Calculated properties

crystal	space group	case	functional	remark	result
Cu1 In1 Ni2 Sn4	P$\bar{3}$m1	fixed Ni$_2$PdCuSn$_4$ cell	v2-sregTM	-	density of electronic states g(E) within roughly 0.2 eV on either side of the Fermi level 0.384 states/eV per atom
Ti3Sn	Pm-3m	-	OFR2	-	density of electronic states g(E) within roughly 0.2 eV on either side of the Fermi level 1.323 states/eV per atom; ⟨v$_F$⟩ 1.986 10⁵ m/s
Cr1 Li1 Te2	P$\bar{3}$m1	-	LDA	doubtful: it includes the strain energy of another functional's geometry	heat of formation -0.43 eV per atom
Pb2Ge3	R3m	-	PBEsol	-	heat of formation 0.25 eV per atom